B6MnTi2 in #166
functional: MACE-MPA-0 (machine-learned potential)
Hill shear modulus: 221.1 GPa
Young's modulus (Voigt–Reuss–Hill average): 506.0 GPa
maximum zone-centre phonon frequency ω_max of the modelled cell: 910.2 cm-1
ΔE_mix vs. P6/mmm MnB2 and P6/mmm TiB2: 17.61 meV/atom
isotropic Poisson ratio (VRH): 0.144
speed of sound (longitudinal, polycrystalline): 10.44 km/s